| crystal | system | method | remark | reaction energy to the adsorbed products, relative to the separated reactants [eV] |
|---|---|---|---|---|
| bare Mo(110) surface | reaction MoO2Cl2 → MoO2Cl* + Cl* at a full inhibitor layer of benzaldehyde (bound by benzaldehyde → C7H5O* + ½ H2; 2.0 per nm²), 1.54 nm² surface unit cell | r2SCAN+rVV10 | not checked against measurements; the inhibitors move aside, over an unknown barrier | -1.50 |
| bare Ru(0001) | reaction Ru(chd)(CO)3 → Ru(chd)(CO)2* + CO* (Ru(chd)(CO)3 = tricarbonyl(1,3-cyclohexadiene)ruthenium) at a full inhibitor layer of 3-hexyne (bound by hexyne → C6H9* + ½ H2; 3.2 per nm²), less one molecule per cell,, 1.57 nm² cell | r2SCAN+rVV10 | not checked against measurements; other bonds change too; the inhibitors move aside, over an unknown barrier | -2.61 |